Computed values

compound, symmetry, system, theory, remark, change in cell volume induced by one extra iron atom [Å^3], change in the cell's net magnetic moment due to a single iron interstitial [μ_B]
tetragonal cadmium diphosphide, -, interstitial Fe, r²SCAN, -, 25.3, 2
Cr₅N₆, #193, interstitial Fe, r²SCAN, -, 11.5, 2
B20 nickel monosilicide, #198, interstitial Fe, r²SCAN, -, 48.2, 1.32
AlTi₃C₄, #221, interstitial Fe, r²SCAN, -, 16.4, 1.56
PrNaSe₂, #166, interstitial Fe, r2SCAN+rVV10, 4f moments left out, 0.5, 2.02
Ti₄GaN₃, #194, interstitial Fe, r²SCAN, -, 9.3, 2.26
Fe7Co, Im-3m, interstitial Fe, r²SCAN, -, 21.7, 3.2
Ba₄CN₄, #62, interstitial Fe, r²SCAN, -, 15.1, 3.16